DFT results

According to PBEsol, SrPtSbAs (Amm2) (remark: doubtful: the cell and its end members may not have kept one structure) has an energy of mixing ΔE_mix (reference states: SrPtAs2 and SrPtSb2, both in space group Cmcm) of 21.05 meV per atom.